Calculated properties

r2SCAN + harmonic transition-state theory predicts that He migration by the interstitial mechanism in WSi2 (I4/mmm) (in the slowest direction, along [001]) (remark: not checked against measurements; most of the impurity would be trapped at vacancies, so a measured diffusivity would be lower) has a log10 diffusivity (m²/s, T = 100 °C) of -24.9, a log10 diffusivity (m²/s, T = 400 °C) of -16.1, a log10 diffusivity (m²/s, T = 800 °C) of -12.1, an Arrhenius activation energy Ea of diffusion at 400 °C of 1.45 eV and a base-10 logarithm of the Arrhenius prefactor for diffusion in m²/s at 400 °C of -5.3.

r2SCAN+rVV10 + harmonic transition-state theory on rescaled r2SCAN geometries and vibrations predicts that Br migration by the interstitial mechanism in WC (P-6m2) (at rest Br takes a site of C and pushes that atom out, in the fastest direction, within the (001) plane) (remark: not checked against measurements; the small cell strains the interstitial, raising its energy; the small cell strains the saddle, raising its energy; one saddle of the network is mostly a move of host atoms, with an assumed prefactor; a lower path may have been missed; most of the impurity would be trapped at vacancies, so a measured diffusivity would be lower) has a log10 diffusivity (m²/s, T = 100 °C) of -93.8, a log10 diffusivity (m²/s, T = 400 °C) of -55.1, a log10 diffusivity (m²/s, T = 800 °C) of -37.2, an Arrhenius activation energy Ea of diffusion at 400 °C of 6.43 eV and a base-10 logarithm of the Arrhenius prefactor for diffusion in m²/s at 400 °C of -7.0.

r2SCAN + harmonic transition-state theory gives He migration by the interstitial mechanism in Ru2Al3 (I4/mmm) (in the slowest direction, along [001]) (remark: not checked against measurements; most of the impurity would be trapped at vacancies, so a measured diffusivity would be lower; reaching this path from the most stable site may cost more) a log10 diffusivity (m²/s, T = 100 °C) of -22.0, a log10 diffusivity (m²/s, T = 400 °C) of -14.7, a log10 diffusivity (m²/s, T = 800 °C) of -11.4, an Arrhenius activation energy Ea of diffusion at 400 °C of 1.20 eV and a base-10 logarithm of the Arrhenius prefactor for diffusion in m²/s at 400 °C of -5.7.

PBEsol + harmonic transition-state theory on rescaled r2SCAN geometries and vibrations predicts that P migration by the interstitial mechanism in Ti2N (P42/mnm) (at rest P takes a site of N and pushes that atom out, in the slowest direction, within the (001) plane) (remark: not checked against measurements; the lowest interstitial has a host atom off its site, which may take a high barrier to reach; in the undisturbed crystal it would dissolve less, bind to vacancies more strongly and perhaps move faster; one saddle of the network is mostly a move of host atoms, with an assumed prefactor; a lower path may have been missed; reaching this path from the most stable site may cost more) has a log10 diffusivity (m²/s, T = 100 °C) of -44.8, a log10 diffusivity (m²/s, T = 400 °C) of -27.8, a log10 diffusivity (m²/s, T = 800 °C) of -20.0, an Arrhenius activation energy Ea of diffusion at 400 °C of 2.82 eV and a base-10 logarithm of the Arrhenius prefactor for diffusion in m²/s at 400 °C of -6.7.

RPBE + harmonic transition-state theory on rescaled r2SCAN geometries and vibrations predicts that diffusion of interstitial S in ZrSi₂ (Cmcm, no. 63) (resting configuration: S substituting for Si, displaced Si atom pushed off its site, minimum-diffusivity direction [010]) (remark: not checked against measurements; one saddle of the network is mostly a move of host atoms, with an assumed prefactor; most of the impurity would be trapped at vacancies, so a measured diffusivity would be lower) has a log10 diffusivity (m²/s, T = 100 °C) of -34.8, a log10 diffusivity (m²/s, T = 400 °C) of -22.3, a log10 diffusivity (m²/s, T = 800 °C) of -16.6, an Arrhenius activation energy Ea of diffusion at 400 °C of 2.07 eV and a base-10 logarithm of the Arrhenius prefactor for diffusion in m²/s at 400 °C of -6.8.

r2SCAN + harmonic transition-state theory gives one additional C atom incorporated in an amorphous Ir₄₅Ta₅₅ matrix (neglecting quantum-mechanical tunneling, mean for the set of cells) (remark: not checked against measurements; for H in metallic glasses such barriers are mostly above the measured ones; a learned potential made the glass; may be off by several orders of magnitude) a base-10 logarithm of the diffusivity in m²/s at 25 °C of -53.9, a base-10 logarithm of the diffusivity in m²/s at 100 °C of -44.4 and a base-10 logarithm of the diffusivity in m²/s at 400 °C of -27.5.

r2SCAN+rVV10 + harmonic transition-state theory on rescaled r2SCAN geometries and vibrations predicts that diffusion of interstitial He in Ta (P4₂/mnm, no. 136) (highest-D direction, nearly independent of orientation) (remark: not checked against measurements) has a log10 diffusivity (m²/s, T = 100 °C) of -12.8, a log10 diffusivity (m²/s, T = 400 °C) of -9.9, a log10 diffusivity (m²/s, T = 800 °C) of -8.6, an Arrhenius activation energy Ea of diffusion at 400 °C of 0.49 eV and a base-10 logarithm of the Arrhenius prefactor for diffusion in m²/s at 400 °C of -6.2.

RPBE + harmonic transition-state theory on rescaled r2SCAN geometries and vibrations gives diffusion of interstitial Br in MoN (Pnma, no. 62) (kick-out configuration with Br in place of N at the energy minimum, transport along the fastest axis [010]) (remark: not checked against measurements; the small cell strains the interstitial, raising its energy; the small cell strains the saddle, raising its energy; the barrier along one axis is at rougher settings; one hop wasn't confirmed by a DFT saddle, so a barrier may be higher; a lower path may have been missed; most of the impurity would be trapped at vacancies, so a measured diffusivity would be lower) a log10 diffusivity (m²/s, T = 100 °C) of -67.6, a log10 diffusivity (m²/s, T = 400 °C) of -40.6, a log10 diffusivity (m²/s, T = 800 °C) of -28.1, an Arrhenius activation energy Ea of diffusion at 400 °C of 4.48 eV and a base-10 logarithm of the Arrhenius prefactor for diffusion in m²/s at 400 °C of -7.1.